CCSD(T)//ωB97X-D3(BJ) predicts that the gas-phase dissociative electron attachment e⁻ + BCl3(OMe2) → BCl3⁻ + Me2O (remark: not checked against measurements) has a minimum energy thermochemically required for the reaction at 0 K of 0.08 eV. CCSD(T) with measured sublimation enthalpies predicts that the reaction Ru(tmm)(CO)3(g) + 4 NH3(g) → Ru(s) + 4 HCN(g) + 3 CO(g) + 7 H2(g) (tmm: trimethylenemethane) has a ΔHr at 298 K of 7.98 eV. PBEsol + Landauer transport gives Al-terminated theta-CuAl2(110) joined to Al2-terminated theta-CuAl2(110) through 27.8 × 10¹⁴ atoms cm⁻² of oxygen (listed from the bottom up, close-packed rows parallel) (remark: the same calculation in r2SCAN missed its lab check on sharp joins of pure metals; an idealized interface; may not be converged; tunneling, so only an order of magnitude; a lower structure may exist) an area-specific resistance of 208 fΩ m², an average probability of electron reflection of 99.5 % and an areal Landauer conductance of 0.004785 ×10¹⁵ S/m². RPBE//r2SCAN+rVV10 gives the reaction SnH4(g) + H* → SnH3* + H2(g) (exchange with a surface group; the molecule's Sn atom gives one of its own H atoms to the leaving group, and takes the surface's) at a surface Si atom on Si(001)-(2×1)-H surface (2.36 nm² cell) (remark: not checked against measurements) an activation energy from the adsorbed state of 1.88 eV, a transition state energy with respect to the isolated reactants of 2.10 eV, a reverse activation barrier measured from the adsorbed final state of 2.32 eV and an overall reaction barrier, maximum energy rise from any state to a subsequent state, including product desorption of 2.10 eV. transition-state theory on RPBE with r2SCAN+rVV10's prefactor gives a single Au adatom on Ta(110) (remark: the same calculation in r2SCAN+rVV10 missed its lab check on barriers) a rate constant k_hop(25 °C) per path, easiest direction of 1.4e+06 s⁻¹, a rate constant k_hop(100 °C) per path, easiest direction of 2e+07 s⁻¹, a rate constant k_hop(250 °C) per path, easiest direction of 4.1e+08 s⁻¹ and a rate constant k_hop(400 °C) per path, easiest direction of 2.2e+09 s⁻¹. HSE06 ΔSCF on r2SCAN+rVV10 geometries gives a C atom (in C4H8O; bonded to 3 H and C) of reacted butanal (inserted into a surface Si-O bond) on amorphous SiO2 surface with OH at an areal density of 4.1 nm⁻² (coverage 0.69 per nm²) (remark: its lab check passed, but had no case like this; one small patch, and a learned potential made the glass; the surface is metastable, as it has a lower form; other products may be lower) a C 1s core-electron binding energy (CEBE) from the adsorbate-free substrate's vacuum level on a scale anchored to one measured line of 290.27 eV. dielectric-dependent range-separated hybrid r2SCAN gives molybdenum substituting for sulfur in a free-standing 2H Janus MoSSe single layer an equilibrium charge state at midgap of 0.00 e, an upper limit of the stable charge-state range of 1 e and a lowest accessible stable charge state q of -1 e. HSE06 gives the F-decorated O vacancy close to the interface of Si4O5N2 on Si(001) (0.3 Å into the amorphous Si4O5N2 from interface 1) (remark: one site in one model; its depth differs with its charge) a total spin magnetisation in charge state +1 of 0.00 μB, a F–Si bond length, the shortest bond of the F atom, in charge state +1 of 1.667 Å and a Q(F) from IAO analysis, charge state +1 of -0.48 e.